- LaGaPb (space group P63/mmc): LAK (remark: doubtful: it includes the strain energy of another functional's geometry) formation energy -0.45 eV atom⁻¹
- O3-LiNiO2, biaxially strained by +3.6% in the (0001) plane, cell otherwise fixed: WC magnetic moment 0.25 μB per atom
- TiWSi4 (space group F222, orthorhombic): r2SCAN (remark: doubtful: it includes the strain energy of another functional's geometry) formation energy -0.38 eV atom⁻¹
- LiAsF6 (space group R-3, rhombohedral): r2SCAN (remark: doubtful: two programs disagree under PBEsol) volume 11.2 Å3/atom
- Mg2Hg3O5 (space group Imm2): PBEsol (remark: doubtful: the gap is so narrow that the bands may be inverted) hole eff. mass (directional harmonic avg.) 1.360 m_e
- Cu7MnAs4 (space group P-42m, tetragonal), at a pressure of 1 GPa: RPBE magnetic moment 0.23 μB per atom
- VMoN2 (space group P3m1, trigonal): revPBE near-Fermi-level density of states (DOS, window half-width ≈ 0.2 eV) 0.409 states/eV per atom
- Pt (space group Fm-3m): MS2 near-Fermi-level density of states (DOS, window half-width ≈ 0.2 eV) 1.714 states/eV per atom, Fermi-surface average of v_F 4.413 10⁵ m/s
- Ba2TiSnO6 (space group Amm2, orthorhombic), +0.8% [001] uniaxial strain: PET-MAD-S 1.6 (machine-learned potential) energy relative to the unstrained structure 0.539 meV atom⁻¹, σ (uniaxial, tension positive) 1.605 GPa
- CuBiO2 (space group P4mm, tetragonal): r2SCAN electronic density of states at the Fermi level N(E_F) 0.175 states/eV per atom, Fermi-surface average of v_F 5.334 10⁵ m/s
- TaWC2 (space group P4/mmm), +1.2% biaxial strain in the (100) plane: PBE volume 11.0 Å3/atom
- InGaTe2 (space group I4/mcm, tetragonal), (001) biaxial strain, ε = +3.6%: r2SCAN lowest optical phonon frequency at Γ (imaginary shown as negative) -37.64 cm⁻¹
- W4Ag (space group Fmmm, orthorhombic), (001) biaxial strain, ε = -1.2%: EAM (force field) volume 16.2 Å3/atom
- Cs3NiFeO4 (space group Cmcm): PBE+U maximum site-projected spin moment 3.030 μ_B
- Hf3Si3C4Ge2 (space group P3m1): PET-OMat-S (machine-learned potential) (remark: doubtful: it includes the strain energy of another functional's geometry) formation energy 0.00 eV atom⁻¹
- TiNb3Ru8Al4 (space group R-3m, rhombohedral), (0001) biaxial strain, ε = +1.2%: PBEsol volume 14.4 Å3/atom